First-principles data

Task: estimate the SCAN result for ZnMnCdS3 (Imm2, orthorhombic).
Answer: highest spin moment of any atom 4.225 μ_B

Task: estimate the DFT (r2SCAN) result for Co4KSbO7 (Cmc2_1, orthorhombic).
Answer: highest spin moment of any atom 2.580 μ_B